rMS-RPBEl predicts that Sc₅Sb₂As₂S [Imm2, #44] (remark: doubtful: it includes the strain energy of another functional's geometry) has an energy of formation of -1.28 eV per atom.

DFT-HSE06 predicts that Cu₂NiO₃ (010) [Pmmn, #59] (4.7 Å thick film) (remark: not the ground state; doubtful: it includes the strain energy of another functional's geometry) has a surface energy of 1.64 J/m².

PET-MAD-S 1.6 (machine-learned potential) gives Cd2ZnSeTe2 [I-4m2] (remark: without LO-TO splitting) a top optical phonon of 188 cm⁻¹.

HSE12s gives Al₃As₂Sb (101̄0) [P6₃mc, #186] (3.6 Å thick film) a calculated smallest direct gap of 2.509 eV.

DFT-PBEsol gives Cu₄CoSn₂S₇ [C2, #5] (remark: not the ground state) a net moment of 0.21 μB per atom.

MS-PBEl predicts that Ga at the Al position in BaMgPdAl [R3m, #160] (sublattice concentration 1/8) has a density of states within about 0.4 eV of the Fermi level of 0.704 states/eV per atom.

DFT (LDA) predicts that a neutral Cd vacancy (next to 4 Se) in Cd₂Zn₃SSe₄ [R3m, #160] (calculated in a cell of 30 atoms) has a calculated widest gap near the Fermi level of 0.628 eV and a calculated gap between filled and empty levels of 0.000 eV.

DFT-PBEsol gives Mg at the Cu position in CaCu₂O₃ [Pmmn, #59] (sublattice concentration 1/16) a substitution energy of -3.52 eV.

PBEsol+DMFT predicts that a neutral S vacancy (next to 2 Nb and 1 Ni) in NiNb₂S₆ [C2/m, #12] (calculated in a cell of 27 atoms) has a largest lasting moment of a d shell in the paramagnet of 0.182 μB and a largest instantaneous moment of a d shell of 1.665 μB.

r2SCAN+rVV10 gives Sb at the Sn position in In₂SnTeO₈ [Cmmm, #65] (sublattice concentration 1/4) a substitution energy of 1.32 eV.

DFT-HSE06 gives SmCo₂Ge₂ [I4/mmm, #139] a net moment of 1.17 μB per atom.

DFT (LDA) gives a 2D sheet of Bi₂Sb₂S₃Te₃ [P2/m, #10] (layer count 2) an electron affinity of 4.94 eV.

DFT-HSE06 predicts that Zr at the Nb position in Ti₃Ta₄NbC₄ [P3m1, #156] (sublattice concentration 1/4) has a density of states within about 0.4 eV of the Fermi level of 0.471 states/eV per atom.

DFT-PBEsol predicts that Cd at the Bi position (site 2 of 2) in LaScBi₂O₆ [R3, #146] (sublattice concentration 1/6) has a calculated widest gap near the Fermi level of 2.236 eV and a calculated gap between filled and empty levels of 0.090 eV.

LAK gives V substituting for Ge in AgTlGeF6 [F-43m] (1 in 4) a net spin moment of the cell of 1 μB and a largest spin moment on one atom of 1.023 μB.

HSE06+D3(BJ) gives Pb at the In position (site 1 of 4) in In₄Ga₄Se₇Te [Pm, #6] (sublattice concentration 1/8) a calculated widest gap near the Fermi level of 0.260 eV and a calculated gap between filled and empty levels of 0.000 eV.

DFT-PBEsol gives the (110) surface of YSc2Ir3 [P4/mmm] (6.8 Å film) a work function of 4.15 eV.

DFT (LDA) gives Ti₂PtNi₂ [P4/mbm, #127] a calculated band gap of 0.00 eV.

r2SCAN+D3(BJ)-ATM gives Bi at the Te position in K₃NbSe₂Te₂ [Fmm2, #42] (sublattice concentration 1/8) a net spin moment of the cell of 1 μB and a largest spin moment on one atom of 0.341 μB.

r2SCAN+D3(BJ)+SOC predicts that WIr₅Al₄ [P4/mmm, #123] has a calculated band gap of 0.00 eV.

DFT-r2SCAN gives Mn₂CoSn (110) [F4̄3m, #216] (4.2 Å thick film) a calculated band gap of 0.00 eV.

DFT-r2SCAN gives Zn₃Al₂Sn₃N₈ [P4̄, #81] a lattice constant a of 4.667 Å and a lattice constant c of 9.306 Å.

r2SCAN+D3(BJ) gives Zn at the Si position in SiS₂ [P2₁/c, #14] (sublattice concentration 1/12) a lattice constant a of 6.197 Å, a lattice constant b of 7.720 Å, a lattice constant c of 5.877 Å, a mean distance from the doped site to its 4 nearest neighbours of 2.297 Å and a change in volume per atom of -0.302 %.

PBEsol+SOC predicts that inverse Heusler Mn₂CoGa (remark: doubtful) has a density of states within about 0.2 eV of the Fermi level of 0.300 states/eV per atom, a largest spin moment on one atom of 2.598 μB and a largest orbital moment on one atom, in size of 0.033 μB.